Formula, Space group, Functional, Result
arsenic triacetate, R3c, r2SCAN+rVV10, mean Bader charge (C) 0.77 e; mean Bader charge (H) 0.10 e; mean Bader charge (As) 1.81 e; mean Bader charge (O) -1.21 e
BiInSe3, Cmc21, r2SCAN+rVV10, mean Bader charge (Bi) 1.12 e; mean Bader charge (In) 1.17 e; mean Bader charge (Se) -0.76 e
Ni8RuRh2, C2/m, r2SCAN, mean Bader charge (Ni) 0.08 e; mean Bader charge (Ru) 0.00 e; mean Bader charge (Rh) -0.31 e
La4SiTeS2, P2/m, r2SCAN+rVV10, mean Bader charge (La) 1.57 e; mean Bader charge (Si) -1.90 e; mean Bader charge (Te) -1.36 e; mean Bader charge (S) -1.51 e
WCo3, I4/mmm, r2SCAN, mean Bader charge (W) 0.70 e; mean Bader charge (Co) -0.23 e
Na2Hf(BO3)2, R-3, r2SCAN, mean Bader charge (Na) 0.89 e; mean Bader charge (Hf) 2.78 e; mean Bader charge (B) 2.42 e; mean Bader charge (O) -1.57 e
FeCu2, I4/mmm, r2SCAN, mean Bader charge (Fe) 0.27 e; mean Bader charge (Cu) -0.14 e
Ho2Co3Ga9, Cmcm, r2SCAN, mean Bader charge (Ho) 1.48 e; mean Bader charge (Co) -0.56 e; mean Bader charge (Ga) -0.14 e
ThMgGe2, I4/mmm, r2SCAN, mean Bader charge (Th) 1.71 e; mean Bader charge (Mg) 1.50 e; mean Bader charge (Ge) -1.60 e
YbMnIrGe2, I-4m2, r2SCAN, mean Bader charge (Yb) 1.47 e; mean Bader charge (Mn) 0.65 e; mean Bader charge (Ir) -1.17 e; mean Bader charge (Ge) -0.47 e
Y2FeIn3, P63/mmc, r2SCAN, mean Bader charge (Y) 1.45 e; mean Bader charge (Fe) -0.32 e; mean Bader charge (In) -0.86 e
cupric oxide, P42/mmc, r2SCAN, mean Bader charge (Cu) 1.09 e; mean Bader charge (O) -1.09 e
Na3PaSe4, Cmmm, r2SCAN+rVV10, mean Bader charge (Na) 0.86 e; mean Bader charge (Pa) 2.18 e; mean Bader charge (Se) -1.19 e
LuYO3, Pnma, r2SCAN, mean Bader charge (Lu) 2.16 e; mean Bader charge (Y) 2.21 e; mean Bader charge (O) -1.46 e
Ag2ZrIn, P4mm, r2SCAN, mean Bader charge (Ag) -0.40 e; mean Bader charge (Zr) 1.07 e; mean Bader charge (In) -0.28 e
Y3GaAl3, Imm2, r2SCAN, mean Bader charge (Y) 1.41 e; mean Bader charge (Ga) -1.99 e; mean Bader charge (Al) -0.75 e
Y4CoAg, F-43m, r2SCAN, mean Bader charge (Y) 1.10 e; mean Bader charge (Co) -2.51 e; mean Bader charge (Ag) -1.56 e
TlSmP2Se6, P21, r2SCAN+rVV10, mean Bader charge (Tl) 0.61 e; mean Bader charge (Sm) 1.88 e; mean Bader charge (P) 0.42 e; mean Bader charge (Se) -0.55 e
CoNiGa2, P4/mmm, r2SCAN, mean Bader charge (Co) -0.26 e; mean Bader charge (Ni) -0.38 e; mean Bader charge (Ga) 0.32 e
Ti7VN8, Fm-3m, r2SCAN, mean Bader charge (Ti) 1.85 e; mean Bader charge (V) 1.57 e; mean Bader charge (N) -1.82 e
Cs2PbCl4, I4/mmm, r2SCAN+rVV10, mean Bader charge (Cs) 0.89 e; mean Bader charge (Pb) 1.30 e; mean Bader charge (Cl) -0.77 e
Cu10Co4MnSn5S20, I-4, r2SCAN, mean Bader charge (Cu) 0.55 e; mean Bader charge (Co) 0.89 e; mean Bader charge (Mn) 1.20 e; mean Bader charge (Sn) 1.51 e; mean Bader charge (S) -0.89 e
Cs2NaCrBr6, P-3m1, r2SCAN+U+rVV10, mean Bader charge (Cs) 0.86 e; mean Bader charge (Na) 0.86 e; mean Bader charge (Cr) 1.49 e; mean Bader charge (Br) -0.68 e
Sr2(CN2)BrCl, Cm, r2SCAN, mean Bader charge (Sr) 1.63 e; mean Bader charge (C) 1.72 e; mean Bader charge (N) -1.67 e; mean Bader charge (Br) -0.79 e; mean Bader charge (Cl) -0.84 e
tetragonal ammonium dihydrogen phosphate, -, r2SCAN, mean Bader charge (N) -1.19 e; mean Bader charge (H) 0.56 e; mean Bader charge (P) 3.88 e; mean Bader charge (O) -1.52 e
Sc4RuGa, P4/mmm, r2SCAN, mean Bader charge (Sc) 1.02 e; mean Bader charge (Ru) -2.36 e; mean Bader charge (Ga) -1.73 e
Ca2Co2RhIr2B4, Fmmm, r2SCAN, mean Bader charge (Ca) 1.41 e; mean Bader charge (Co) -0.10 e; mean Bader charge (Rh) -0.48 e; mean Bader charge (Ir) -0.58 e; mean Bader charge (B) -0.24 e
CrP2O6, C2/c, r2SCAN+U, mean Bader charge (Cr) 1.60 e; mean Bader charge (P) 3.88 e; mean Bader charge (O) -1.56 e
Pt2PdIn, P4/mmm, r2SCAN, mean Bader charge (Pt) -0.47 e; mean Bader charge (Pd) -0.12 e; mean Bader charge (In) 1.06 e
Y6As3PSe2, C2/m, r2SCAN, mean Bader charge (Y) 1.80 e; mean Bader charge (As) -1.92 e; mean Bader charge (P) -2.00 e; mean Bader charge (Se) -1.52 e
HfNiPd, I4mm, r2SCAN, mean Bader charge (Hf) 1.64 e; mean Bader charge (Ni) -0.66 e; mean Bader charge (Pd) -0.97 e
Ba5Al2S8, Cmce, r2SCAN+rVV10, mean Bader charge (Ba) 1.49 e; mean Bader charge (Al) 2.33 e; mean Bader charge (S) -1.51 e